thallium lead oxide (Tl2Pb2O3) (I213, cubic); r2SCAN meta-GGA; m*_DOS,e: 1.82 m_e; effective electron mass mn* in the direction of lowest mass: 1.13 m_e; largest principal value of the conduction-band effective mass tensor: 1.13 m_e; energy of the next band above the CBM at the same k-point, relative to the CBM: 0.00 eV; hole density-of-states effective mass: 0.93 m_e; hole effective mass in the lightest direction: 1.00 m_e
ordered GaI0.5Cl3.5 (C2, monoclinic); r2SCAN+rVV10; crystallographic density Dx: 2.89 g/cc; ΔE vs. competing phases: 25 meV/atom; E_coh: 2.76 eV atom⁻¹
γ-magnesium silver antimonide; isotropic Eliashberg theory in PBEsol; superconducting critical temperature Tc from the isotropic Eliashberg equations: 0.0 K
cesium palladium(IV) bromide (P-3m1, trigonal); rev-vdW-DF2; crystallographic density Dx: 4.73 g/cc; ΔE vs. competing phases: 48 meV/atom
CaSeO2 (P-1, triclinic); optB86b-vdW; mean atomic volume: 16.1 A^3/atom
barium lanthanum silver bromide (BaLaAgBr6) (P-6, hexagonal); r2SCAN+rVV10 (remark: without LO-TO splitting); maximum zone-center phonon frequency (no LO-TO splitting): 150 1/cm
thallium samarium selenide (TlSmSe2) (R-3m, rhombohedral); HSE06 hybrid DFT (remark: 4f levels left out); calculated Eg (direct): 2.47 eV
bismuth orthotantalate (C2221, orthorhombic); r2SCAN meta-GGA; total (electronic + ionic) dielectric constant: 12.2 [experimental value: BiTaO4 (phase not stated): static permittivity 43.5 (ceramic, at microwave frequency)]
CuAl2-type Zr2Ni; r2SCAN, for the best-conducting or the mean polarisation; lowest plasmon energy (best-conducting or mean polarization): 16.88 eV
tantalum antimonide (TaSb) (P-6m2, hexagonal); PET-OMAD, Reuss's bound at 300 K (on a structure that the potential relaxed and DFT didn't); Reuss bulk modulus at 300 K from a machine-learning interatomic potential: 128 GPa
Ba3Mn2Cd4Sb6 (C2/m), transition: Néel; r2SCAN+rVV10 fit to orders, Monte Carlo; antiferromagnetic ordering temperature T_N by total-energy mapping: 64 K
KNaZn2P2 (Pmma); r2SCAN meta-GGA; total (electronic + ionic) dielectric constant: 13.0
NdGdB2O6 (P21/m, monoclinic); a learned potential, quasi-harmonic to first order, on a structure that the potential relaxed and DFT didn't; orientationally averaged coefficient of linear thermal expansion α at 300 K from a machine-learned interatomic potential: 11.8 ppm/°C; mean linear thermal expansion coefficient from 300 to 1000 K predicted by a machine-learning potential: 13.0 ppm/°C; thermodynamic Grüneisen parameter at 300 K computed with a machine-learned interatomic potential: 1.77; MLIP-predicted isochoric thermal pressure coefficient at 300 K: 4.31 MPa/K
Th3RhAl5 intermetallic (P-62m, hexagonal); phonons alone in PBEsol, at 300 K; 300 K mean free path of conduction electrons: 7.2 nm
nickel triphosphide (Im-3, cubic); a learned potential, Reuss's bound at 300 K, on a structure that the potential relaxed and DFT didn't; Reuss bulk modulus at 300 K from a machine-learning interatomic potential: 122.4 GPa
lanthanum copper sulfide (LaCuS2) (P21/c, monoclinic); r2SCAN+rVV10; E_form: -1.71 eV atom⁻¹